First-principles data

tetragonal copper dialuminide (I4/mcm), Ar randomly substituted for Al, 6.2 defects per 100 lattice sites, i.e. 9% of the Al sublattice | LDA on PBEsol geometries (remark: the lattice partly rebuilt itself on relaxing; a cell changed shape, which a film might not allow; not fully relaxed) | density of states at the Fermi level 0.32 states/(eV atom)
Al (Fm-3m), randomly placed Zn atoms on Al sites, 5.8 per 100 lattice sites | LDA on PBEsol geometries | density of states at the Fermi level 0.40 states/(eV atom)
Ta (Im-3m), randomly placed Pd atoms on Ta sites, 3.0 per 100 lattice sites | r2SCAN on PBEsol geometries | density of states at the Fermi level 1.1 states/(eV atom)
tetragonal zirconium trialuminide (I4/mmm), substrate-free layer, 1.27 nm thick, parallel to the (110) plane, D023, 9 atomic planes, Al termination on top and bottom | PBEsol + non-self-consistent spin-orbit coupling on rescaled r2SCAN geometries | density of states at the Fermi level 0.294 states/(eV atom)